Calculated properties

Rb2Te3 in Pnma by r2SCAN+rVV10 -> density 4.60 g/cm³, energy above competing phases -22 meV/atom, cohesive energy 2.71 eV/atom
LuYRh2 in Fm-3m, wavelength: 633, thickness: 10 by r²SCAN -> least plasma energy over polarisations 4.88 eV, ratio of the second-greatest to the greatest of the three principal plasma energies 1, reflectance at 633 nm 57 %, plasmonic quality −ε1/ε2 at 633 nm 0.60, lightness L* 75, redness a* 0.00
La2Ir2I in P-6m2, #187 by r2SCAN+rVV10 -> volume 28.5 Å³ per atom
CaAgVO4 in Cmcm, #63 by DD-r2SCANH with spin-orbit coupling -> calculated band gap 4.59 eV
Li2ZnBr4 in Pmn21, #31 by r2SCAN+rVV10, for one domain at 0 K -> size of the longitudinal piezoelectric coefficient d along c 11.5 pC/N
K2Bi2Ta2WO12 in Pc by r²SCAN -> calculated band gap 1.63 eV
CaPtN in Pmmm, #47 by r2SCAN+rVV10 -> width of the hyperbolic range of photon energy 2.14 eV, chroma C* 2, lightness L* 72, redness a* 1, yellowness b* 2, least plasma energy over polarisations 0.88 eV
rutile HfO2 in P42/mnm, #136, temperature: 300 by Boltzmann equation in PET-OMAD (on a structure that the potential relaxed and DFT didn't) -> mean lattice thermal conductivity at 300 K by the Boltzmann equation in a learned potential 19.99 W/(m K) [lab value: HfO2 (phase not stated): thermal conductivity 1.73 W/(m K) (ceramic)]
Li3WO3N in P63mc by r²SCAN -> formation energy -1.99 eV per atom
KCu2Si in R-3m, #166 by r²SCAN -> density 3.73 g/cm³, energy above competing phases 3 meV/atom, cohesive energy 3.41 eV/atom, states at Fermi level 0.44 per eV per atom
TaH in Cccm by r²SCAN -> net magnetic moment 0.00 μB per atom
Y3Rh7Si2 in R-3m, #166 by r2SCAN+rVV10 -> volume 16.7 Å³ per atom